First-principles data

monoclinic C₄H₂N₂Se₄ in P2₁/c, No. 14, under 4.5 GPa
functional: rVV10
volume: 13.4 Å³ per atom

tetragonal Hf₂IrRhPd₂Ga₂ in P4̄m2, No. 115
functional: r2SCAN-L
remark: doubtful: it includes the strain energy of another functional's geometry
energy of formation: -0.75 eV per atom